Computed values

Q: What does r2SCAN+rVV10 give for the reaction C4H7O* + H2O → butanal + OH* at a full inhibitor layer of butanal (bound by butanal → C4H7O* + ½ H2; 5.6 per nm²) on TiN (100), bare (1.78 nm² cell) (remark: this method missed its lab check on layers' densities and losses)?
A: The transition-state energy (relative to the separated reactants) is -0.37 eV and the reaction energy (from the separated reactants to the separated products, with the surface annealed) is -0.09 eV.

Task: estimate the transition-state theory on r2SCAN+rVV10 result for H2O adsorbed on a full inhibitor layer of pyridine (bound by pyridine → C5H4N* + H*; 2.0 per nm²) on amorphous MoO3 with 4.1 OH/nm² (model of the native oxide on Mo) (1.46 nm² cell) (remark: this method missed its lab check on layers' densities and losses; a structure isn't fully relaxed; its electronic state is in doubt; one patch of a glass that a learned potential made).
Answer: Arrhenius activation energy of molecular desorption (250 °C) 0.36 eV, log10 of the prefactor of molecular desorption in s⁻¹ (250 °C) 15.8, log10 of the rate constant of molecular desorption in s⁻¹ (150 °C) 11.4, log10 of the rate constant of molecular desorption in s⁻¹ (250 °C) 12.3 and log10 of the rate constant of molecular desorption in s⁻¹ (350 °C) 12.8

Task: estimate the r2SCAN+rVV10 result for the reaction C10H23OSi* + H* → C10H24OSi at a full inhibitor layer of (dimethylamino)dimethyl(octyl)silane (bound by SiMe2(nOct)(NMe2) + H* → SiC10H23* + C2H7N; 2.8 per nm²) on amorphous SiO2 with 4.1 OH per nm² (1.45 nm² cell) (remark: an unconfirmed saddle; one patch of a glass that a learned potential made; the slab has a lower form).
Answer: Bader charge of the reacting Si atom at the transition state 3.33 e and Bader charge of the reacting H atom at the transition state 0.67 e

Q: What does transition-state theory on rev-vdW-DF2//r2SCAN+rVV10 give for the reaction O-H* + ZnEt2 → O-ZnEt* + C2H6 (ZnEt2 = diethylzinc) at a full inhibitor layer of (dimethylamino)trimethylsilane (bound by SiMe3(NMe2) + H* → SiC3H9* + C2H7N; 2.7 per nm²), less one molecule per cell, on OH-terminated amorphous Al2O3 (7.2 OH nm⁻²) (1.11 nm² cell, gas at 10 Pa) (remark: not checked against measurements; one patch of a glass that a learned potential made; the slab has a lower form; with estimated vibrations)?
A: The Arrhenius activation energy of the reaction from the adsorbed state (250 °C) is 0.41 eV, the log10 of the rate constant of the reaction from the adsorbed state in s⁻¹ (250 °C) is 9.2, the log10 of the reverse rate constant in s⁻¹ (250 °C) is -4.7, the Arrhenius activation energy of desorption of the gaseous product (250 °C) is 0.28 eV, the log10 of the rate constant of desorption of the gaseous product in s⁻¹ (250 °C) is 12.3 and the log10 of the reaction probability per collision (250 °C) is -0.4.

Task: estimate the transition-state theory on rev-vdW-DF2//r2SCAN+rVV10 result for the reaction O-H* + Hf(NEtMe)4 → O-Hf(NEtMe)3* + HNEtMe (Hf(NEtMe)4 = tetrakis(ethylmethylamido)hafnium) on (2×1)-reconstructed Si(100) with each dimer capped by one OH and one H (OH groups all on the same side of the row) (1.18 nm² cell, gas at 10 Pa) (remark: this method missed its lab check on sticking probabilities; an upper limit; no saddle was found).
Answer: log10 of the reaction probability per collision (250 °C) 0.0

Task: estimate the r2SCAN+rVV10 result for GaCl3 adsorbed on a full inhibitor layer of aniline (bound by aniline + OH* → C6H6N* + H2O; 4.2 per nm²), less one molecule per cell, on OH-terminated amorphous HfO2 (6.7 OH nm⁻²) (1.19 nm² cell) (remark: one patch of a glass that a learned potential made).
Answer: shortest distance from the molecule's Cl to the surface's H 2.24 Å, shortest distance from the molecule's Ga to an inhibitor's C 2.15 Å, height of the precursor's Ga above the undisturbed layer's top heavy atom -0.7 Å and net Bader charge of the adsorbed molecule -0.27 e

Task: estimate the transition-state theory on optB88-vdW//r2SCAN+rVV10 result for the reaction Ru(PhEt)* + H2 → Ru(PhEt)(H2) (which leaves the surface, with the co-reactant's H-H bond parted) on amorphous Si3N4 with 4.3 NH2 and 4.3 NH per nm², carrying the product of Ru(PhEt)(Et-chd) → Ru(PhEt)* + Et-chd (1.16 nm² cell, gas at 10 Pa) (remark: not checked against measurements; a higher saddle may lie on the way; a lower path may exist; a spin crossing wasn't calculated; an upper limit; its edge-sharing tetrahedra may be unusually reactive; its electronic state is in doubt; one patch of a glass that a learned potential made; the precursor's own reaction is doubtful; the reference surface relaxed to a lower form; the slab has a lower form; the surface rearranged as it relaxed).
Answer: log10 of the reverse rate constant in s⁻¹ (250 °C) 6.9 and log10 of the reaction probability per collision (250 °C) -5.7

Q: What does transition-state theory on optB88-vdW//r2SCAN+rVV10 give for bis(ethylcyclopentadienyl)ruthenium adsorbed on bare Cu(110) (1.08 nm² cell, gas at 10 Pa) (remark: not checked against measurements; crowded by its periodic images)?
A: The log10 of the equilibrium fractional coverage by the intact molecule, ignoring reactions (250 °C) is -3.1.

Q: What does transition-state theory on r2SCAN+rVV10 give for the reaction MoCl5 → MoCl4* + Cl* at a full inhibitor layer of octylphosphonic acid (bound by OctPO3H2 → PC8H18O3* + ½ H2; 5.4 per nm²), less one molecule per cell, on pristine W(110) (1.48 nm² cell, gas at 10 Pa) (remark: not checked against measurements; an inhibitor lifts off the surface, over an unknown barrier; from a constrained structure, not a true saddle; includes a rearrangement of the surface; other bonds change too; the adsorbed precursor is ionized, so this holds only at about one per cell; the inhibitors move aside, over an unknown barrier; the reference layer relaxed to a lower form; the top may be a constrained point on the way into the layer; the top may be too high; with estimated vibrations)?
A: The Arrhenius activation energy of the reaction from the adsorbed state (400 °C) is 0.64 eV, the log10 of the prefactor of the reaction from the adsorbed state in s⁻¹ (400 °C) is 11.8 and the log10 of the rate constant of the reaction from the adsorbed state in s⁻¹ (400 °C) is 7.0.

Task: estimate the r2SCAN+rVV10 result for (tert-butyl)phosphine adsorbed on dimerized (100) face of Si0.5Ge0.5 (2×1 reconstruction, every dimer atom singly H-terminated) (1.22 nm² cell) (remark: not checked against measurements; one random arrangement of the alloy).
Answer: molecular adsorption energy (negative if bound) -0.35 eV

Task: estimate the optB88-vdW//r2SCAN+rVV10 result for the reaction [C2H3O2]* + MoCl5 → Cl* + [C2H3O2]MoCl4 at a full inhibitor layer of acetic acid (bound by AcOH + OH* → C2H3O2* + H2O; 3.4 per nm²) on a-WO3 surface (4.1 OH nm⁻²) representing the native oxide of tungsten (1.46 nm² cell) (remark: not checked against measurements; one patch of a glass that a learned potential made).
Answer: reaction energy (from the separated reactants to the adsorbed products) -0.83 eV and reaction energy (from the separated reactants to the separated products) -0.02 eV

Task: estimate the transition-state theory on r2SCAN+rVV10 result for MoO2Cl2 adsorbed on a full inhibitor layer of butanethiol (bound by BuSH → C4H9S* + ½ H2; 5.0 per nm²), less one molecule per cell, on O-precovered Mo(110) (θ = 0.5 ML, threefold hollows, 2×1 structure) (1.82 nm² cell, gas at 10 Pa) (remark: not checked against measurements; the reference layer relaxed to a lower form; with estimated vibrations).
Answer: log10 of the equilibrium fractional coverage by the intact molecule, ignoring reactions (400 °C) -8.3

Task: estimate the transition-state theory on r2SCAN+rVV10 result for tetrakis(dimethylamido)hafnium adsorbed on a full inhibitor layer of 1-hexene (bound by BuCHCH2 → C6H11* + ½ H2; 4.4 per nm²) on pristine Ru(0001) (1.57 nm² cell) (remark: not checked against measurements; with estimated vibrations).
Answer: log10 of the rate constant of molecular desorption in s⁻¹ (150 °C) 11.7

Q: What does transition-state theory on rev-vdW-DF2//r2SCAN+rVV10 give for the reaction O-H* + Ru(PhEt)(Et-chd) → O-Ru(PhEt)(Et-chd·H)* (Ru(PhEt)(Et-chd) = (1-ethyl-1,4-cyclohexadiene)(ethylbenzene)ruthenium) on wurtzite CoO(0001) with 5.7 bridging OH per nm² (a model of cobalt's native oxide) (1.40 nm² cell, gas at 10 Pa) (remark: this method missed its lab check on sticking probabilities; a lower path may exist; crowded by its periodic images; the product can fall back, so it assumes a further step that takes 1 s; this method nearly closes the oxide's gap; with estimated vibrations)?
A: The log10 of the net rate per site in s⁻¹, ignoring competing reactions (150 °C) is -11.2, the log10 of the net rate per site in s⁻¹, ignoring competing reactions (250 °C) is -11.7, the log10 of the net rate per site in s⁻¹, ignoring competing reactions (350 °C) is -12.1 and the log10 of the net rate per site in s⁻¹, ignoring competing reactions (450 °C) is -12.3.